First-principles data

wurtzite ZnO in P6_3mc, N dopant on an O site adjacent to a Cu dopant on a Zn site (NO–CuZn), charge +2, spin 1, about Cs symmetry, nucleus: Zn with 3 O at 1.95 Å and 1 N at 2.13 Å, 2.13 Å from the atom with the most spin | PBEsol on HSE06 geometries (remark: the isotropic part lacks core polarization) | ⁶⁷Zn Fermi contact parameter a 18.3 MHz | ⁶⁷Zn anisotropic hyperfine constant b (A∥ = a + 2b) 1.74 MHz
indium gallium zinc oxide (InGaZnO4) in P2/m, Cr dopant on a Ga site (CrGa), Ga and Zn ordered in rows, charge +1, spin 1, about Cs symmetry, nucleus: Zn with 4 O at 1.96 to 2.01 Å, 3.23 Å from the atom with the most spin, mean of 2 alike | PBEsol on HSE06 geometries (remark: the isotropic part lacks core polarization) | ⁶⁷Zn Fermi contact parameter a 4.95 MHz | ⁶⁷Zn anisotropic hyperfine constant b (A∥ = a + 2b) 0.22 MHz